ZrTiH2 (P-4m2), neutral zirconium-site vacancy, 32-atom host supercell, chemical potentials taken from the elemental phases by PET-OMAD-S (machine-learned potential) -> formation energy E_f 2.6 eV
In3AlGa2Se6, nanosheet by r2SCAN (remark: doubtful: it includes the strain energy of another functional's geometry) -> mixing energy relative to isostructural InGaSe2 and InAlSe2 sheets -2.787 meV/atom
ZrO2 (Pnma), nitrogen replacing oxygen (3-fold site), N doping level: 6.25% by PBE -> net magnetic moment of the simulation cell (spin only) 1 Bohr magnetons, largest local magnetic moment (spin contribution) 0.658 Bohr magnetons
Ga2SeS (P-3m1), sheet, 3 layers by PBE+D3 (remark: doubtful) -> electron affinity 4.3 eV
Ta2O5 (Pmmn), (010) surface, 6.5 Å film by PBEsol -> surface energy per unit area 0.8 J m⁻²
Sn3GeSe8 (P-3m1), sheet, 2 layers by LDA -> electron affinity 5.7 eV
(11-20) Ti2CN surface (R-3m), 7.5 Å slab by r2SCAN+D3(BJ)-ATM -> surface energy per unit area 3.7 J m⁻²
Ga2Al2As3Sb (R3m), neutral gallium-site vacancy (next to 4 As), 32-atom simulation cell by PBEsol -> average outward displacement of the defect's nearest neighbors -0.203 angstrom, greatest distance moved by any host atom 0.235 angstrom
Pt5S2Se8 (P-3m1), neutral interstitial platinum, 45-atom host supercell, chemical potentials taken from the elemental phases by PBE+D3(BJ) -> formation energy E_f 1.7 eV
Ge3Si (P63mc), (10-10) surface, 3.4 Å film, hydrogen-capped by PBE -> ionization potential (IP) 4.9 eV
Ta3Nb3AsP5 (Cm) by r2SCAN -> volume 16 Å^3/atom
In2AlAs2Sb (P3m1), tin replacing antimony, at a (0001) biaxial strain of -1.6% (ordered structure's axes), site fraction 1/4 by PBEsol -> length of lattice vector a 4.240 angstrom, c-axis lattice parameter 10.77 angstrom, doped-site bond distance d_avg, averaged over the 4 nearest neighbours 2.742 angstrom, relative change in mean atomic volume 0.683 %